First-principles data

Compound & Space group & Case & Functional & Remark & Result \\
\hline
ZnGa2AlGeN5 & P1 & - & DFT-r2SCAN & - & mean atomic volume 11.2 Å³ per atom \\
ordered Na0.5Li0.5Sr2Co8Al6Si2 & P4mm & - & DFT-r2SCAN & - & crystal density 4.85 g/cc; decomposition energy (negative if stable) 17 meV per atom; E_coh per atom 4.33 eV atom⁻¹; electronic density of states at the Fermi level N(EF) 0.33 per eV per atom \\
Ta14Te11Se15 & R3 & - & DFT-r2SCAN & - & bulk elastic modulus 53 GPa \\
BeGeSi29N40 & Pm & (010) surface & DFT-r2SCAN & - & surface energy per unit area 2.37 J/m2 \\
(110)-oriented MgPtTe surface & F-43m & - & DFT-r2SCAN & - & surface energy per unit area 0.64 J/m2 \\
Pt2Ga2Al & P-4c2 & - & r²SCAN+rVV10 & - & magnetization M 0.00 Bohr magnetons per atom \\
MnGe2O6 & P4_2/mnm & - & DFT-r2SCAN & - & modulus of rigidity 144 GPa; E-modulus 364 GPa \\
CeNb3O9 & Pmma & - & DFT-r2SCAN & - & magnetization M 0.00 Bohr magnetons per atom \\
K2Ba4SbAsO2 & Cmcm & - & r²SCAN+rVV10 & - & crystal density 4.86 g/cc; E_coh per atom 3.96 eV atom⁻¹ \\
NaPt8 & C2/m & - & a learned potential, on a structure that the potential relaxed and DFT didn't & - & mean atomic volume of the structure optimised with a machine-learned potential and not with DFT 14.97 Å³ per atom; MLFF formation energy E_form of the MLFF-optimised structure without DFT re-optimisation -0.039 eV atom⁻¹; energy relative to competing phases from a machine-learning potential, on a geometry optimized with the potential but not with DFT 44 meV per atom \\
K4Nb9O16 & Fmm2 & - & DFT-r2SCAN & - & modulus of rigidity 71 GPa; E-modulus 180 GPa \\
MgSnF6 & R-3 & - & DFT-r2SCAN & or more & minimum CB to CB+1 separation ΔE_min around the CBM 5.00 eV; energy of the next band above the CBM at the same k-point, relative to the CBM 5.00 eV \\